GGA-PBEsol predicts that tetragonal Ba2HfS2Se2 (I4/mmm) has a compression modulus of 59 GPa. PET-OMat-S (machine-learned potential) gives tetragonal Ca6AgAuIn4 intermetallic (I4/mmm) (remark: doubtful: it relaxed to a cell whose proportions differ from the given one's by over 8%) a compression modulus of 39 GPa.